DFT results

## ZnV2O6 [P-1], at 600 K
DFT (r2SCAN) results
lattice thermal conductivity: 2.1 W/(m K)
isotopically pure lattice thermal conductivity: 2.1 W/(m K)
lattice thermal conductivity in 100 nm grains: 1.9 W/(m K)
lattice thermal diffusivity: 0.62 mm²/s
isochoric heat capacity: 3.37 MJ/(m³ K)
heat capacity weighted anharmonic linewidth percent of frequency: 6.1